Computed values

DFT (r2SCAN) gives Ti2VCoIr2Al2 (P-4m2, no. 115) a NN Co–Al separation of 2.60 Å, a NN Ir–Al separation of 2.60 Å, a NN Ti–Co separation of 2.62 Å, a NN Ti–Ir separation of 2.62 Å and a NN Ti–V separation of 2.65 Å.

DFT (r2SCAN) gives TaCuSi (Pnma, no. 62) a modulus of rigidity of 108 GPa, a modulus of elasticity of 276 GPa, a Poisson ratio of 0.28, a mass density of 11 g/cm³, a bulk modulus of 207 GPa and a universal anisotropy factor AU of 0.21.

r2SCAN+U gives TlTiF4 (C2/c, no. 15) a calculated lowest direct bandgap of 2.20 eV and a calculated band gap with SOC of 2.00 eV.

DFT (r2SCAN) predicts that CaPt(BO3)2 (R-3, no. 148) has an energy offset between the first and second valence bands of 0.29 eV.